At the r2SCAN+rVV10 level, Cu2TeSe3 [Cc] shows a formation energy of -0.1 eV/atom.

At the DFT-HSE06 level, ZrO2 [No. 12] (remark: without LO-TO splitting) shows a highest phonon wavenumber at q = 0 (without LO–TO splitting) of 822 cm⁻¹. Experiment gives ZrO2 (monoclinic, P21/c) a highest zone-centre phonon of 757 cm⁻¹ (highest Raman-active mode, Raman spectroscopy).